DFT results

Compound & Space group & Theory & Result \\
\hline
CoHfSi2Zr & No. 12 & r2SCAN & average Bader volume per Hf atom 13.7 Å3; average Bader volume per Zr atom 15.2 Å3; average Bader volume per Co atom 13.9 Å3; average Bader volume per Si atom 17.9 Å3 \\
ClITh & No. 11 & r²SCAN+rVV10 & average Bader volume per Th atom 25.9 Å3; average Bader volume per I atom 40.3 Å3; average Bader volume per Cl atom 28.0 Å3 \\
Am3O16SrV4 & No. 115 & r2SCAN & average Bader volume per Sr atom 15.0 Å3; average Bader volume per Am atom 16.3 Å3; average Bader volume per V atom 7.5 Å3; average Bader volume per O atom 15.4 Å3 \\
La3O7Te & No. 63 & r2SCAN & average Bader volume per La atom 18.8 Å3; average Bader volume per Te atom 11.4 Å3; average Bader volume per O atom 15.0 Å3 \\
GaMn2 & No. 139 & r2SCAN & average Bader volume per Mn atom 13.5 Å3; average Bader volume per Ga atom 16.5 Å3 \\
CoGe2Zr2 & No. 12 & r2SCAN & average Bader volume per Zr atom 15.3 Å3; average Bader volume per Co atom 14.0 Å3; average Bader volume per Ge atom 19.9 Å3 \\
Cr2Fe3O24P6Sn & No. 1 & r²SCAN+U & average Bader volume per Fe atom 7.6 Å3; average Bader volume per Cr atom 10.2 Å3; average Bader volume per Sn atom 9.5 Å3; average Bader volume per P atom 2.8 Å3; average Bader volume per O atom 15.1 Å3 \\
N2O11Zr7 & No. 1 & r2SCAN & average Bader volume per Zr atom 10.1 Å3; average Bader volume per O atom 12.3 Å3; average Bader volume per N atom 14.4 Å3 \\